Simulation summary

| formula | case | functional | remark | κ_lat(300 K) at a defect concentration of 1×10²¹ cm⁻³ [W m-1 K-1] |
|---|---|---|---|---|
| 4H-silicon carbide | Au substituting for C (AuC), 4H polytype, C(h) site, q = +3, no phonon-carrier scattering, directionally averaged | PBEsol (partly with r2SCAN force constants) + T-matrix and Boltzmann transport | the same calculation in r2SCAN missed its lab check on dopants that give free carriers; the defect's scattering is probably a little low; rough, as it's largely extrapolated to long waves; from a small supercell, whose images affect the defect strongly | 27.7 |